SnLi₂Se₃ in Cc was studied in r2SCAN+rVV10, where its conduction-band density-of-states effective mass equals 0.37 m₀, its N_c at 300 K equals 5.7e+18 per cm³, its E_CB2 − E_CB1 equals 0.60 eV, its hole effective mass equals 0.99 m₀, its density of states effective mass of holes equals 1.5 m₀ and its hole effective density of states (Nv) at 300 K equals 4.4e+19 per cm³.

Ag3ZnF6 in P21/c was studied in r2SCAN, where its distance between the nearest zinc and fluorine atoms equals 1.97 angstrom and its distance between the nearest silver and fluorine atoms equals 2.12 angstrom.

Within r2SCAN+rVV10, bismuth diselenide in C2/m is found to have a density of states effective mass of holes of 1.3 m₀, a hole effective density of states (Nv) at 300 K of 3.8e+19 per cm³ and a valence-band separation E_v1 − E_v2 of 0.14 eV.

InPbRbCl₆ in P3̄1c was studied in r2SCAN+rVV10, where its avg. Bader vol. (Rb) equals 28.9 Å³, its avg. Bader vol. (Pb) equals 24.9 Å³, its avg. Bader vol. (In) equals 13.6 Å³ and its avg. Bader vol. (Cl) equals 35.3 Å³.

Ag₁₁Sr₃ in Immm was studied in r2SCAN, where its (ρλ)_max (worst transport axis) equals 19.9 ×10⁻¹⁶ Ω m².

Ti6CBi in R-3m was studied in r2SCAN, where its interband ε_2 at 3 eV equals 12 and its interband ε_2 at 5 eV equals 9.2.

ZnIr₃Y₃ in Cmcm was studied in r2SCAN, where its computed SOC-corrected band gap equals 0.00 eV.

Co₂ZrHf₂Si₃ in Cmcm was studied in r2SCAN, where its electronic density of states N(E_F) with SO coupling equals 0.53 per eV per atom and its E_coh (SOC) equals 5.93 eV/atom.

Within r2SCAN+rVV10, UNI in P4/nmm is found to have a plasma energy of 0.90 eV, a Fermi velocity v_F (rms) of 1.23 ×10⁵ m/s, a λ × ρ_0 of 81.8 ×10⁻¹⁶ Ω m², a minimum unscreened plasma frequency of 0.21 eV, a maximum plasma energy ħω_p of 1.09 eV and a ρλ product along the best axis of 56.0 ×10⁻¹⁶ Ω m².

Cd₄Pt₂Ba in P4₂/mnm was studied in r2SCAN, where its (ρλ)_max (worst transport axis) equals 21.8 ×10⁻¹⁶ Ω m².

Bi₂K₅F₁₂ in C2/m was studied in r2SCAN, where its formation energy from the elements equals -2.71 eV/atom.

GaCoTa in P6̄m2 was studied in r2SCAN, where its number of 4p electrons per gallium atom in filled states equals 2.5 and its occupied Ga 4p band centre relative to E_F equals -3.57 eV.

Mg2SnBi in P1 was studied in r2SCAN+rVV10, where its avg. Bader vol. (Mg) equals 8.6 Å³, its avg. Bader vol. (Sn) equals 43.9 Å³ and its avg. Bader vol. (Bi) equals 53.0 Å³.

Within r2SCAN+U, ZnCoO₅P in P1̄ is found to have an E above hull of 66 meV per atom and a ρ of 4.51 g/cm3.

TaRb₂Cl₄F₂ in C2/m was studied in r2SCAN+rVV10, where its effective mass of electrons equals 13.00 m₀.

PtScP in P2₁/m was studied in r2SCAN, where its g(E_F) equals 0.19 per eV per atom.

ordered K₁.₅Li₀.₅NpTe₃ in C2/m was studied in r2SCAN+rVV10, where its separation of the two highest valence bands in the VBM spin channel equals 0.01 eV.

Within r2SCAN, NiMg₂CaSr in P4/mmm is found to have a reflectance (λ = 450 nm) of 49 %, a reflectance (λ = 550 nm) of 53 %, a reflectance (λ = 633 nm) of 52 % and a reflectance (λ = 650 nm) of 51 %.

Within r2SCAN+rVV10, C₃H₇N₃O₅ in C2/c is found to have a bulk modulus B of 26 GPa.

Within r2SCAN, ZnThPN in R3̄m is found to have a computed direct band gap of 1.43 eV and a computed SOC-corrected band gap of 1.31 eV.

Within r2SCAN, LaMgZn11 in C2/m is found to have a spectral width of the indefinite-permittivity range of 0.00 eV and an average interband dielectric loss factor ε″ over the 800–2500 nm band of 53.

Within r2SCAN, Ni₃Mn in R3̄m is found to have a g(E_F) of 0.65 per eV per atom.

Within r2SCAN+rVV10, ScAgSrTe₂Se in Cmcm is found to have an avg. Bader vol. (Ag) of 20.4 Å³, an avg. Bader vol. (Sr) of 19.9 Å³, an avg. Bader vol. (Sc) of 12.0 Å³, an avg. Bader vol. (Te) of 39.6 Å³ and an avg. Bader vol. (Se) of 30.1 Å³.

CdBaSbH in P4/nmm was studied in r2SCAN+rVV10, where its H quadrupolar coupling magnitude equals 0.0056 MHz and its position of the highest-frequency peak in the hydrogen NQR spectrum equals 0.0042 MHz.